Compound; Space group; System; Theory; Remark; Result
InGaZnO4; P2/m; vacancy of Zn next to interstitial H, Ga and Zn ordered in rows, charge 0, spin 1/2, about C1 symmetry, nucleus: In with 6 O at 2.14 to 2.24 Å, 3.08 Å from the atom with the most spin; PBEsol on HSE06 geometries; this charge is never the stable one; "indium-115 quadrupole coupling constant eQV_zz/h 179 MHz; ∫(ρ↑ − ρ↓) dV over the atom's Voronoi cell -0.002 electrons"
bixbyite indium oxide; -; O_{i} center, charge +1, spin 1/2, about C1 symmetry, nucleus: In with 6 O at 2.13 to 2.25 Å, 4.85 Å from the atom with the most spin; HSE06; -; "indium-115 quadrupole coupling constant eQV_zz/h -76.4 MHz; EFG asymmetry (V_xx − V_yy)/V_zz 0.70; ∫(ρ↑ − ρ↓) dV over the atom's Voronoi cell 0.000 electrons"